## SrCoAsO6 in P312
r2SCAN+U results
shear modulus of elasticity: 54.2 GPa
elastic modulus (E): 141 GPa
Poisson's ratio (μ): 0.30
density: 4.73 g/cm^3
inverse volume compressibility: 109 GPa
universal anisotropy index A^U: 1.3

## LaO3Pt in Pbcm
HSE06 hybrid DFT results
hole density-of-states effective mass: 10 m_0
effective density of states in the valence band at 300 K: 8.5e+20 cm^-3